With DFT-r2SCAN, we obtain for triclinic KSbF$_{5}$ (P1) an electronic permittivity by r2SCAN of 2.14.

With DFT-r2SCAN, we obtain for tetragonal YBa$_{2}$O$_{3}$F (P4/nmm) an electronic permittivity by r2SCAN of 3.47.

Calculations on trigonal AlSi$_{2}$C$_{2}$N (P3m1) with DFT-r2SCAN yield an electronic permittivity by r2SCAN of 5.77.

With DFT-r2SCAN, we obtain for cubic ZnMg$_{15}$S$_{16}$ (I-43m) an electronic permittivity by r2SCAN of 3.85.

Calculations on tetragonal Zn$_{11}$Hg$_{9}$Se$_{16}$S$_{4}$ (I-4) with DFT-r2SCAN yield an electronic permittivity by r2SCAN of 8.21.

With DFT-r2SCAN, we obtain for ReBeCN (P63mc) an electronic permittivity by r2SCAN of 12.53.

With DFT-r2SCAN, we obtain for cubic CdSe (Pa-3) an electronic permittivity by r2SCAN of 8.47. When CdSe (P63mc) is measured, the electronic permittivity is 6.4.

With DFT-r2SCAN, we obtain for TaO(AsO4) (Cmc21) an electronic permittivity by r2SCAN of 3.52.

Calculations on Rb3Ta3W13S32 (P-6) with DFT-r2SCAN yield an electronic permittivity by r2SCAN of 7.56.

Calculations on tetragonal BiOI (P4/nmm) with DFT-r2SCAN yield an electronic permittivity by r2SCAN of 6.98.

Calculations on tetragonal AlBeZnPN$_{4}$ (I-4) with DFT-r2SCAN yield an electronic permittivity by r2SCAN of 4.60.

With DFT-r2SCAN, we obtain for triclinic Ti$_{3}$GaTl$_{9}$O$_{12}$ (P1) an electronic permittivity by r2SCAN of 5.49.